crystal  symmetry  system  functional  theoretical largest energy gap near the Fermi level [eV]  theoretical HOMO-LUMO gap [eV]  observed
ordered In0.5Al0.5N  R3m, rhombohedral  neutral In(Al) defect (site 2 of 2), supercell of 32 atoms  M05  2.541  2.541  In0.5Al0.5N (alloy, wurtzite, P63mc): optical gap 2.56 eV (film, sputtered on sapphire, degenerate n-type 10^20-10^21 cm-3, Burstein-Moss shifted)
Ga2In2Se3Te  -  neutral V(Ga) defect (next to 1 In, 1 Se and 2 Te) in a sheet, supercell of 32 atoms  HSE06  1.713  0.000  -